Computed values

- Y3CuO6 in P-1: r2SCAN+U net magnetic moment μ 0.00 Bohr magnetons per atom
- Ba$_{4}$Pt$_{3}$O$_{9}$ in P1, #1: r2SCAN+rVV10 modulus of rigidity 44 GPa, modulus of elasticity in tension 116 GPa